DFT results

- Hf3Si3N8 in #5, neutral vacancy on the Hf sublattice (site 1 of 2), 28-atom cell: r2SCAN average outward breathing displacement of the defect's nearest neighbours -0.274 Å, largest displacement magnitude among host-lattice atoms 1.167 Å
- Ta2NbMoCo12 in #5, neutral vacancy on the Co sublattice (site 1 of 6), 32-atom cell: PBEsol average outward breathing displacement of the defect's nearest neighbours -0.017 Å, largest displacement magnitude among host-lattice atoms 0.093 Å
- BaPd2Au4 in #139, neutral vacancy on the Ba sublattice, 28-atom cell: r2SCAN average outward breathing displacement of the defect's nearest neighbours -0.063 Å, largest displacement magnitude among host-lattice atoms 0.282 Å
- Sc5Te2 in #63, neutral vacancy on the Te sublattice (site 1 of 2), 28-atom cell: r2SCAN average outward breathing displacement of the defect's nearest neighbours -0.100 Å, largest displacement magnitude among host-lattice atoms 0.600 Å
- K2TlCl3 in #71, neutral Tl on the K site, 30-atom cell: HSE06 average outward breathing displacement of the defect's nearest neighbours 0.057 Å, largest displacement magnitude among host-lattice atoms 0.068 Å
- SrY2Ni4Ga2 in #12, neutral vacancy on the Ni sublattice (9-fold site), 27-atom cell: r2SCAN average outward breathing displacement of the defect's nearest neighbours 0.045 Å, largest displacement magnitude among host-lattice atoms 0.139 Å
- Ag3Cu2Al3 in #156, neutral vacancy on the Cu sublattice (next to 3 Ag and 9 Cu), 32-atom cell: r2SCAN average outward breathing displacement of the defect's nearest neighbours -0.030 Å, largest displacement magnitude among host-lattice atoms 0.074 Å
- TiTaNb6 in #38, neutral vacancy on the Ta sublattice, 32-atom cell: r2SCAN (remark: doubtful: a label or description may not fit the structure that was computed) average outward breathing displacement of the defect's nearest neighbours -0.051 Å
- Hf4PtSe6Te4 in #156, neutral Pt on the Se site (site 4 of 6), 45-atom cell: r2SCAN+D3(BJ) average outward breathing displacement of the defect's nearest neighbours -0.098 Å, largest displacement magnitude among host-lattice atoms 0.112 Å
- NiCu2In in #123, neutral Ni on the Cu site, 32-atom cell: r2SCAN average outward breathing displacement of the defect's nearest neighbours -0.014 Å, largest displacement magnitude among host-lattice atoms 0.039 Å
- Ge13Si in #146, neutral vacancy on the Ge sublattice (site 2 of 5), 42-atom cell: r2SCAN average outward breathing displacement of the defect's nearest neighbours -0.320 Å, largest displacement magnitude among host-lattice atoms 0.374 Å
- Ga2AlPSb2 in #1, neutral vacancy on the Ga sublattice (site 3 of 4), 36-atom cell: PBEsol average outward breathing displacement of the defect's nearest neighbours -0.227 Å, largest displacement magnitude among host-lattice atoms 0.490 Å
- Sr2Pd4CuGe3 in #115, neutral Ge on the Pd site (site 3 of 3), 30-atom cell: r2SCAN average outward breathing displacement of the defect's nearest neighbours -0.016 Å, largest displacement magnitude among host-lattice atoms 0.169 Å
- NbSi4C5 in #119, neutral vacancy on the C sublattice (site 3 of 3), 50-atom cell: r2SCAN average outward breathing displacement of the defect's nearest neighbours -0.144 Å, largest displacement magnitude among host-lattice atoms 0.271 Å
- Ca2MnGe2 in #12, neutral vacancy on the Ca sublattice (5-fold site), 30-atom cell: PBEsol average outward breathing displacement of the defect's nearest neighbours 0.027 Å, largest displacement magnitude among host-lattice atoms 0.210 Å
- WPt6Au in #123, neutral Pt on the W site, 32-atom cell: r2SCAN average outward breathing displacement of the defect's nearest neighbours 0.043 Å, largest displacement magnitude among host-lattice atoms 0.077 Å